formula; symmetry; case; theory; DOS within ~0.2 eV of E_F [states/eV per atom]
Au2YGe2; I4/mmm; at 3 GPa; HSE06; 0.172
Mo3V3Si2; R32; -; LAK; 0.392